First-principles data

Nb3WO6 (R3) | HSE06 | mean density of states in a window of roughly ±0.2 eV centred on E$_F$ 0.475 states/eV per atom
Ta7In (Cmmm), at 9 GPa | r²SCAN | mean density of states in a window of roughly ±0.2 eV centred on E$_F$ 0.724 states/eV per atom
AsS (arsenic(II) sulfide) (C2/m) | rev-vdW-DF2 | mean density of states in a window of roughly ±0.2 eV centred on E$_F$ 0.091 states/eV per atom
W$_5$Ti$_4$ (I4/mmm), [100] axis strained uniaxially by +3.6% | r²SCAN | mean density of states in a window of roughly ±0.2 eV centred on E$_F$ 1.141 states/eV per atom | total energy per atom referenced to zero strain 11.42 meV atom⁻¹ | uniaxial tensile stress (negative in compression) 6.443 GPa